Computed values

At the EV93 level, the (110) surface plane of tetragonal Cu$_4$MnSc$_5$ (#123) (9.0 Å thick layer) shows a net magnetization of 0.22 μ_B/atom.
At the MACE-MPA-0 (machine-learned potential) level, O substituting for N (site 1 of 3) in YSc4N5 (R-3m) (1 in 15) shows an energy of substitution of -3.50 eV.
According to HSE06, a (100) surface slab of NiYb$_2$BaO$_5$ (t ≈ 7 Å, outermost Ni atoms replaced with Pt) (remark: 4f moments left out) has a max. atomic spin moment m$_s$ of 1.612 μ_B.
At the PBEsol level, tetragonal ordered AlP$_{0.4}$Sb$_{0.6}$ (#119) shows a calculated smallest direct gap of 0.618 eV.
At the HSE06 level, the (100) surface plane of tetragonal ordered Mg$_{0.4}$Cd$_{0.6}$S (#119) (4.1 Å thick layer) shows an E$_{vac}$ − E$_{CBM}$ of 3.28 eV.
According to r2SCAN, neutral Se on the P site (site 1 of 2) in monoclinic La$_4$SbP$_2$Se (#10) (32-atom supercell) has a mean outward displacement of first-shell atoms from the defect site of 0.085 angstrom and a max. displacement of host atoms of 0.089 angstrom.
At the r2SCAN level, the (110) surface plane of cubic Al$_2$RhRu (#225) (6.3 Å thick layer) shows a γ$_{surf}$ of 2.44 J/m².
According to HSE06+D3, monoclinic ZrTeSe$_4$ (#10) has a calculated E$_g$ of 1.19 eV.